DFT results

We ran r2SCAN+rVV10 on a top La atom (originally bonded to 8 Cl) carrying 1 Br (the surface has 1 Cl fewer) on LaCl3(10-10) surface (1.96 nm² cell) and found that its Bader charge q of the lanthanum atom is 2.13 e, its outward movement of the La atom is 0.01 Å, its shortest La–surface bond length is 2.87 Å and its number of surface bonds retained by the La atom is 7.